Calculated properties

Calculations on Sn4Cu3Au (space group C2/m) with PET-OMat-S (machine-learned potential) yield a shear modulus (Hill average) of 30.60 GPa and a Young's modulus (Hill average) of 80.96 GPa.
Calculations on ordered Si0.375Ge0.625 (space group P-43m) with PBEsol yield a shear modulus (Hill average) of 54.20 GPa, a Young's modulus (Hill average) of 132.1 GPa, an energy of mixing from Si and Ge in the Fd-3m structure of 20.66 meV/atom, a Poisson's ratio (Hill average) of 0.219, a Vickers hardness (empirical estimate) of 8.184 GPa and a longitudinal speed of sound in a polycrystal of 5.948 km/s.
Calculations on Ca2TiSnO6 (space group R3) with PBEsol yield a shear modulus (Hill average) of 59.21 GPa, a Young's modulus (Hill average) of 155.5 GPa, a highest zone-centre vibration of the computed cell of 645.5 cm⁻¹, an energy of mixing from CaTiO3 and CaSnO3 in the R-3 structure of 26.80 meV/atom, a Poisson's ratio (Hill average) of 0.313 and a longitudinal speed of sound in a polycrystal of 6.966 km/s.
Calculations on Fe5CoNi2 (space group Cmm2) with MACE-MPA-0 (machine-learned potential) yield a shear modulus (Hill average) of 60.68 GPa and a Young's modulus (Hill average) of 165.0 GPa.